According to an optimally tuned hybrid (PBE-based), O2Sc (space group #12) has a theoretical band gap indirectness (E_dir − Eg) from the optimally tuned hybrid of 0.15 eV, a short-range HFX fraction αSR (tuned) of 25.6 % and a quadratic spread of the Wannier function used to tune the functional of 1.13 Å².